Calculated properties

Bi2SSeCl2 [Cm]; HSE06+D3(BJ); calculated Eg 2.0 eV
LiAuPbTe2 [P2/c]; PBEsol; E_f -0.4 eV/atom
HfSi5C6 [R3]; r²SCAN; εs 13
ZrV2C [P63/mmc]; HSE12s+SOC; density of states within about 0.2 eV of the Fermi energy 0.829 states/eV per atom